Computed values

1. initially bare Si(111), with adatoms and rest atoms (2×2), after adsorbing 15.6 Br per nm², reaction 1/2 Br2(g) → Br(surface), 1.53 nm² cell: r2SCAN+rVV10 (remark: this method missed its lab check on metals; a rebuilt layer, which a real surface needn't reach) mean ΔE_rxn from zero up to this coverage -1.58 eV, ΔEr averaged over the coverage interval starting at 11.7 nm⁻² and ending at this coverage -0.94 eV
2. Ir(acac)3(a) + O(a) = Ir(acac)2(a) + CH3C(O)2CHC(CH3)O(a) on Ir(100), acac: acetylacetonate: r2SCAN+rVV10//rev-vdW-DF2 (remark: this method puts whole depositions too far uphill) ΔE_rxn (species adsorbed separately) -2.26 eV
3. monoclinic HfO2, La–Li defect pair (La_Hf–Li_i), charge +2, spin 1, about C1 symmetry, nucleus: La with 7 O at 2.29 to 2.44 Å, part of the defect, 2.38 Å from the atom with the most spin: r2SCAN on HSE06 geometries ∫(ρ↑ − ρ↓) dV over the atom's Voronoi cell 0.041 electrons
4. Ga-Zn-O in the amorphous phase (Ga:Zn at. ratio 1:1), O atom (bonded to 2 Ga and 2 Zn at 1.91 to 2.25 Å), quenched sample no. 8, free of defects: r2SCAN with semicore states (remark: such values missed their lab check; a learned potential made the glass) ¹⁷O QCC (C_Q) 3.73 MHz
5. ZrO2 (Pca2₁) doped with Sn at 6.25% of the cation sublattice, (001) film, +2% biaxial strain, Zr30Sn2O64 SQS cell, homogeneous polarization switching via Pbcm with O crossing the cation planes: r2SCAN+rVV10 (remark: this method missed its lab check; real films switch at far lower fields) intrinsic coercive field from the maximum slope of the switching path, forward 13.4 MV/cm, intrinsic coercive field from the maximum slope of the switching path, backward 13.4 MV/cm
6. cubic GaP, N–vacancy defect pair (NP–VP), charge +3, Cs symmetry, local vibrational mode: the highest of 3, mainly a stretch of Ga-N: r2SCAN isotopic shift in harmonic frequency on replacing the defect's ¹⁴N with ¹⁵N -17.3 1/cm
7. (001)-oriented anatase TiO2 after surface hydroxylation (4.7 × 10¹⁴ terminal OH groups/cm²), Br atom (in Br2HOTi; bonded to Ti; one of 2 alike) of the adsorbed product of the step O-TiBr3* + H2O → O-TiBr2(OH)* + HBr (earlier: TiBr4 binds at O-H and loses Br as HBr), adsorbed at an areal density of 0.78/nm²: PBEsol ΔSCF on r2SCAN+rVV10 geometries (remark: its lab check passed, but had no case like this; the real surface's full reconstruction is left out; the product may have lower forms) Br 3d5/2 core-level binding energy (CLBE, from the surface's pre-adsorption vacuum level, aligned to one measured peak) 74.27 eV
8. hydroxyl-covered wurtzite-type ZnO(0001) bearing 5.6 bridge-bonded OH groups per square nanometer, surface Zn atom (bonded to 4 O; 1.3 Å below the adsorbate-free surface's top heavy atom; one of 2 alike) beside intact adsorbed H2O, adsorbed at an areal density of 0.92/nm²: r2SCAN ΔSCF on r2SCAN+rVV10 geometries (remark: the slab has an unscreened polarization field; a bond of the surface opens) final-state contribution to the Zn 2p3/2 core-level shift relative to the substrate peak 0.21 eV
9. amorphous InGaZnO_x (In/Ga/Zn molar ratio 2/1/3), O atom (bonded to 2 In, 1 Ga and 1 Zn at 1.87 to 2.36 Å), quenched sample no. 4, free of defects: r2SCAN with semicore states (remark: such values missed their lab check; a learned potential made the glass) ¹⁷O QCC (C_Q) 3.05 MHz
10. W (space group Im-3m), ordered S-for-W substitution (1 per 16 W sites), electrically neutral P4mm cell of W15S, tensile test along [100], fully relaxed apart from the imposed strain: RPBE (remark: the cell distorts with no load, and only one orientation of that was followed) true stress at 11% tensile strain 20.1 GPa, true stress at 12.5% tensile strain 19.8 GPa, true stress at 15% tensile strain 19.7 GPa
11. gaseous CoI(CO), name: carbonyliodocobalt: binary-encounter-Bethe (BEB) theory on G0W0 levels//ωB97X-D3(BJ) (remark: not checked against measurements) total cross section for ionization by electron impact at 70 eV 12.1 Å², total cross section for ionization by electron impact at 100 eV 11.8 Å², total cross section for ionization by electron impact at 200 eV 9.80 Å², total cross section for ionization by electron impact at 500 eV 6.12 Å², total cross section for ionization by electron impact at 1000 eV 3.83 Å²
12. alpha-quartz SiO2, S–Sn defect pair (SO–SnSi), spin state with total moment 1 μB for defect charge +1 and 0 μB for defect charge 0: r2SCAN (remark: this method missed its lab check) (0/+) level relative to the valence band maximum 0.61 eV, (0/+) level's depth below the conduction band minimum 6.00 eV